DFT results

TiSnSSe3, neutral Sn-on-Se antisite (site 4 of 6) in a sheet, 36-atom cell / HSE06 / electronic density of states near the Fermi level (within about 0.4 eV) 0.195 states/eV per atom
Hf2Pt2Se5Te3 (Pm) / r²SCAN+D3(BJ) / electronic density of states near the Fermi level (within about 0.4 eV) 0.198 states/eV per atom
SrCa3Rh (P-1) / r²SCAN+SOC / electronic density of states near the Fermi level (within about 0.4 eV) 0.657 states/eV per atom
La2Pd4Zn3Hg (C222) / PBEsol / electronic density of states near the Fermi level (within about 0.4 eV) 0.487 states/eV per atom / polycrystalline shear modulus in the Voigt-Reuss-Hill approximation 16.09 GPa / aggregate Young's modulus Y (VRH) 45.73 GPa / highest Γ-point phonon frequency of the simulation cell 211.2 cm⁻¹ / E$_{mix}$ (ref. LaPd$_2$Zn$_2$ and LaPd$_2$Hg$_2$, both I4/mmm) 2.634 meV per atom / ν$_H$ 0.421
B$_2$Ru (Pmmn) / TM / electronic density of states near the Fermi level (within about 0.4 eV) 0.246 states/eV per atom
BiLaPd$_6$ (P4/mmm), neutral point defect Pd$_{i}$, simulation box of 32 atoms / r2SCAN / electronic density of states near the Fermi level (within about 0.4 eV) 0.380 states/eV per atom
L12 Co$_3$Ta, point defect Hf$_{Ta}$, 1 out of 8 / SG4 / electronic density of states near the Fermi level (within about 0.4 eV) 1.129 states/eV per atom
Ta3MoAs4P4 (Cm), neutral Ta vacancy (next to 5 As, 3 P and 3 Ta), 36-atom cell / HSE06 / electronic density of states near the Fermi level (within about 0.4 eV) 0.248 states/eV per atom
TiS (P-6m2), Sn substituting for Ti, 1 in 18 / r²SCAN+SOC / electronic density of states near the Fermi level (within about 0.4 eV) 0.333 states/eV per atom
ω-Ti, point defect Sr$_{Ti}$ (11-fold site), 1 out of 36 / r2SCAN / electronic density of states near the Fermi level (within about 0.4 eV) 1.073 states/eV per atom
Al$_3$BaZn (I4mm), neutral point defect Al$_{i}$, simulation box of 45 atoms / SOGGA11 / electronic density of states near the Fermi level (within about 0.4 eV) 0.321 states/eV per atom
CHfN$_3$Ti$_3$ (Amm2), neutral point defect C$_{i}$, simulation box of 32 atoms / r²SCAN+SOC / electronic density of states near the Fermi level (within about 0.4 eV) 0.334 states/eV per atom